[LDA + Kubo-Greenwood on PBEsol geometries] AuAl [P2_1/m, monoclinic], disorder due to antisite defects, S_LRO = 0.00, versus 1 for the ordered crystal and 0 for random site occupancy, static ions, orientational average (remark: not checked against measurements; the perfect host distorts too; the lattice partly rebuilt itself on relaxing; a cell changed shape, which a film might not allow; not fully relaxed): ρ0 = 87.2 μΩ·cm